Cs2LiYBr6 [Fm-3m] / HSE06 / calculated E_g^dir 5.28 eV / calculated electronic band gap E_g with SOC included 5.16 eV [experiment: band gap 5.7 eV]
NaSrTeF [P4/nmm] / HSE06 / calculated E_g^dir 3.37 eV
Li3TlCl6 [R3] / HSE06 / calculated E_g^dir 3.58 eV / calculated electronic band gap E_g with SOC included 3.50 eV
Ba3(PO4)2 [R-3m] / HSE06 / calculated E_g^dir 7.03 eV
CuScSe2 [Pnma] / HSE06 / calculated E_g^dir 1.91 eV / calculated electronic band gap E_g with SOC included 1.63 eV
sulfur (S) [R-3] / HSE06 / calculated E_g^dir 3.05 eV
Li5AsSe4Cl2 [Amm2] / HSE06 / calculated E_g^dir 2.07 eV
lithium gallium hydride (LiGaH4) [Cmcm] / HSE06 / calculated E_g^dir 6.29 eV
arsenic pentasulfide (As2S5) [P-1] / HSE06 / calculated E_g^dir 2.64 eV
Mg6SiO8 [Fm-3m] / HSE06 / calculated E_g^dir 6.86 eV
MgCd2S3 [Imm2] / HSE06 / calculated E_g^dir 2.82 eV / calculated electronic band gap E_g with SOC included 2.80 eV
BaCu4S3 [Pnma] / HSE06 / calculated E_g^dir 1.68 eV / calculated electronic band gap E_g with SOC included 1.68 eV